First-principles data

r²SCAN+rVV10 gives PtP4F12 (space group I-43m) an electron density of states mass of 14 m_e, an effective density of conduction states at 300 K of 1.4e+21 per cm³, a distance to the next conduction band of 0.01 eV, a hole mass of 4.6 m_e, a hole density of states mass of 15 m_e and an effective density of valence states at 300 K of 1.4e+21 per cm³.
r²SCAN predicts that Ba2PdCrO6 (space group P-3m1) has an electron density of states mass of 1.6 m_e, an effective density of conduction states at 300 K of 5.3e+19 per cm³, a distance to the next conduction band of its spin of 1.28 eV, a distance to the conduction bottom of the other spin of 1.24 eV, a hole mass of 5.5 m_e and a hole density of states mass of 7.4 m_e.
r²SCAN gives La4Zr3O12 (space group P-1) an electron density of states mass of 3.1 m_e, an effective density of conduction states at 300 K of 1.4e+20 per cm³, a distance to the next conduction band of 0.38 eV, a hole mass of 5.3 m_e, a hole density of states mass of 8.6 m_e and an effective density of valence states at 300 K of 6.3e+20 per cm³.
r²SCAN gives AgIn2S3Cl (space group R-3m) an electron density of states mass of 0.19 m_e, an effective density of conduction states at 300 K of 2.2e+18 per cm³, a distance to the next conduction band of 0.24 eV, a hole mass of 1.4 m_e, a hole density of states mass of 5.8 m_e and an effective density of valence states at 300 K of 3.5e+20 per cm³.
r²SCAN predicts that Hg2Zn2O2(SeO4)2·H2O (space group Pbcm) has an electron density of states mass of 0.38 m_e, an effective density of conduction states at 300 K of 5.8e+18 per cm³, a distance to the next conduction band of 0.62 eV, a hole mass of 5.0 m_e, a hole density of states mass of 6.0 m_e and an effective density of valence states at 300 K of 3.7e+20 per cm³.
r²SCAN gives Na2ScNpS4 (space group P2/m) an electron density of states mass of 0.54 m_e, an effective density of conduction states at 300 K of 9.9e+18 per cm³, a distance to the next conduction band of its spin of 0.09 eV, a distance to the conduction bottom of the other spin of 0.22 eV, a hole mass of 0.75 m_e and a hole density of states mass of 2.3 m_e.
r²SCAN predicts that Rb3(SeO4)2 (space group C2) has an electron density of states mass of 17 m_e, an effective density of conduction states at 300 K of 1.8e+21 per cm³, a distance to the next conduction band of its spin of 3.64 eV, a distance to the conduction bottom of the other spin of 3.60 eV, a hole mass of 19 m_e and a hole density of states mass of 8.0 m_e.
r²SCAN+rVV10 predicts that C16H12Br2CuN8 (space group P-1) has an electron density of states mass of 5.3 m_e, an effective density of conduction states at 300 K of 3e+20 per cm³, a distance to the next conduction band of its spin of 1.23 eV, a distance to the conduction bottom of the other spin of 1.26 eV, a hole mass of 9.8 m_e and a hole density of states mass of 7.2 m_e.
r²SCAN predicts that Sr4PdTi3O12 (space group P-1) has an electron density of states mass of 1.2 m_e, an effective density of conduction states at 300 K of 3.3e+19 per cm³, a distance to the next conduction band of 0.34 eV, a hole mass of 3.7 m_e, a hole density of states mass of 8.9 m_e and an effective density of valence states at 300 K of 6.7e+20 per cm³.
r²SCAN+U gives TlUF5 (space group P21/c) an electron density of states mass of 15 m_e, an effective density of conduction states at 300 K of 1.5e+21 per cm³, a distance to the next conduction band of its spin of 0.00 eV, a distance to the conduction bottom of the other spin of 0.93 eV, a hole mass of 24 m_e and a hole density of states mass of 11 m_e.
r²SCAN+U gives RbV(HPO3)2 (space group Cmc21) an electron density of states mass of 7.0 m_e, an effective density of conduction states at 300 K of 4.7e+20 per cm³, a distance to the next conduction band of its spin of 0.00 eV, a distance to the conduction bottom of the other spin of 1.28 eV, a hole mass of 3.4 m_e and a hole density of states mass of 3.6 m_e.
r²SCAN+rVV10 gives La3ScTe6 (space group Pnnm) an electron density of states mass of 0.41 m_e, an effective density of conduction states at 300 K of 6.7e+18 per cm³, a distance to the next conduction band of 0.19 eV, a hole mass of 0.38 m_e, a hole density of states mass of 0.44 m_e and an effective density of valence states at 300 K of 7.4e+18 per cm³.
r²SCAN gives Y3Ga5ZrO14 (space group P321) an electron density of states mass of 0.44 m_e, an effective density of conduction states at 300 K of 7.3e+18 per cm³, a distance to the next conduction band of 1.02 eV, a hole mass of 5.1 m_e, a hole density of states mass of 12 m_e and an effective density of valence states at 300 K of 1e+21 per cm³.
r²SCAN gives Rb3BiO3 (space group P213) an electron density of states mass of 4.5 m_e, an effective density of conduction states at 300 K of 2.4e+20 per cm³, a distance to the next conduction band of 0.00 eV, a hole mass of 17 m_e, a hole density of states mass of 27 m_e and an effective density of valence states at 300 K of 3.6e+21 per cm³.
r²SCAN predicts that ZnSe3O9 (space group Cc) has an electron density of states mass of 2.1 m_e, an effective density of conduction states at 300 K of 7.6e+19 per cm³, a distance to the next conduction band of 0.08 eV, a hole mass of 11 m_e, a hole density of states mass of 15 m_e and an effective density of valence states at 300 K of 1.5e+21 per cm³.
r²SCAN gives AgAl3As2Se2 (space group P-4m2) an electron density of states mass of 0.17 m_e, an effective density of conduction states at 300 K of 1.8e+18 per cm³, a distance to the next conduction band of 0.12 eV, a hole mass of 1.1 m_e, a hole density of states mass of 2.8 m_e and an effective density of valence states at 300 K of 1.2e+20 per cm³.
r²SCAN+rVV10 predicts that wurtzite aluminum antimonide has an electron density of states mass of 2.3 m_e, an effective density of conduction states at 300 K of 8.6e+19 per cm³, a distance to the next conduction band of 0.13 eV, a hole mass of 0.57 m_e, a hole density of states mass of 0.92 m_e and an effective density of valence states at 300 K of 2.2e+19 per cm³. Experimentally, AlSb (zincblende, F-43m) has a hole mass of 0.4 m_e (300 K).
r²SCAN+U gives LiInUBr6 (space group P-31c) an electron density of states mass of 12 m_e, an effective density of conduction states at 300 K of 1.1e+21 per cm³, a distance to the next conduction band of its spin of 0.00 eV, a distance to the conduction bottom of the other spin of 1.04 eV, a hole mass of 0.82 m_e and a hole density of states mass of 0.49 m_e.
r²SCAN predicts that Sr2Pb2DyCu3O8 (space group P4/mmm) has an electron density of states mass of 1.5 m_e, an effective density of conduction states at 300 K of 4.8e+19 per cm³, a distance to the next conduction band of its spin of 0.00 eV, a hole mass of 0.58 m_e, a hole density of states mass of 2.7 m_e and an effective density of valence states at 300 K of 1.1e+20 per cm³.
r²SCAN gives CuZnMo2O8 (space group P1) an electron density of states mass of 9.2 m_e, an effective density of conduction states at 300 K of 7e+20 per cm³, a distance to the next conduction band of its spin of 0.05 eV, a distance to the conduction bottom of the other spin of 1.97 eV, a hole mass of 9.1 m_e and a hole density of states mass of 8.3 m_e.
r²SCAN+rVV10 gives ordered RbTe0.5S0.5 (space group Pnma) an electron density of states mass of 2.3 m_e, an effective density of conduction states at 300 K of 9e+19 per cm³, a distance to the next conduction band of 0.01 eV, a hole mass of 1.8 m_e, a hole density of states mass of 2.4 m_e and an effective density of valence states at 300 K of 9.1e+19 per cm³.
r²SCAN+rVV10 gives C12H18Br2 (space group P21/c) an electron density of states mass of 3.3 m_e, an effective density of conduction states at 300 K of 1.5e+20 per cm³, a distance to the next conduction band of 0.00 eV, a hole mass of 3.9 m_e, a hole density of states mass of 8.0 m_e and an effective density of valence states at 300 K of 5.7e+20 per cm³.
r²SCAN+rVV10 gives Rb2LaCeTe4 (space group P2/m) an electron density of states mass of 16 m_e, an effective density of conduction states at 300 K of 1.6e+21 per cm³, a distance to the next conduction band of its spin of 0.00 eV, a hole density of states mass of 24 m_e, an effective density of valence states at 300 K of 2.9e+21 per cm³ and a distance to the next valence band of its spin of 0.80 eV.
r²SCAN+U predicts that K2CoBr2F2 (space group C2/m) has an electron density of states mass of 16 m_e, an effective density of conduction states at 300 K of 1.6e+21 per cm³, a distance to the next conduction band of its spin of 0.40 eV, a distance to the conduction bottom of the other spin of 1.21 eV, a hole mass of 4.7 m_e and a hole density of states mass of 5.3 m_e.
r²SCAN+rVV10 gives CsLiScBr5 (space group C2/c) an electron density of states mass of 4.7 m_e, an effective density of conduction states at 300 K of 2.5e+20 per cm³, a distance to the next conduction band of 0.05 eV, a hole mass of 6.2 m_e, a hole density of states mass of 10 m_e and an effective density of valence states at 300 K of 8.2e+20 per cm³.
r²SCAN gives Ba2AgWO6 (space group C2/m) an electron density of states mass of 5.2 m_e, an effective density of conduction states at 300 K of 3e+20 per cm³, a distance to the next conduction band of its spin of 2.49 eV, a hole mass of 1.4 m_e, a hole density of states mass of 4.9 m_e and an effective density of valence states at 300 K of 2.7e+20 per cm³.
r²SCAN predicts that BaSrBiSbO6 (space group R3) has an electron density of states mass of 0.87 m_e, an effective density of conduction states at 300 K of 2e+19 per cm³, a distance to the next conduction band of 1.91 eV, a hole mass of 1.0 m_e, a hole density of states mass of 3.5 m_e and an effective density of valence states at 300 K of 1.7e+20 per cm³.
r²SCAN+rVV10 gives Ag2CuPuCl8 (space group P-1) an electron density of states mass of 19 m_e, an effective density of conduction states at 300 K of 2.1e+21 per cm³, a distance to the next conduction band of its spin of 0.13 eV, a hole mass of 2.0 m_e, a hole density of states mass of 2.4 m_e and an effective density of valence states at 300 K of 9.4e+19 per cm³.
r²SCAN+U predicts that Li8CoO6 (space group P63cm) has an electron density of states mass of 22 m_e, an effective density of conduction states at 300 K of 2.6e+21 per cm³, a distance to the next conduction band of its spin of 0.00 eV, a distance to the conduction bottom of the other spin of 3.71 eV, a hole mass of 5.6 m_e and a hole density of states mass of 7.3 m_e.
r²SCAN predicts that KC3O4N5 (space group P21/c) has an electron density of states mass of 6.3 m_e, an effective density of conduction states at 300 K of 4e+20 per cm³, a distance to the next conduction band of 0.00 eV, a hole mass of 34 m_e, a hole density of states mass of 21 m_e and an effective density of valence states at 300 K of 2.4e+21 per cm³.
r²SCAN+rVV10 gives bismuth oxyfluoride (space group Pnma) an electron density of states mass of 2.7 m_e, an effective density of conduction states at 300 K of 1.1e+20 per cm³, a distance to the next conduction band of 0.00 eV, a hole mass of 3.2 m_e, a hole density of states mass of 5.8 m_e and an effective density of valence states at 300 K of 3.5e+20 per cm³.
r²SCAN+U+rVV10 gives Ni(HSeO3)2·4H2O (space group C2/c) an electron density of states mass of 9.8 m_e, an effective density of conduction states at 300 K of 7.6e+20 per cm³, a distance to the next conduction band of its spin of 0.24 eV, a hole mass of 12 m_e, a hole density of states mass of 8.2 m_e and an effective density of valence states at 300 K of 5.9e+20 per cm³.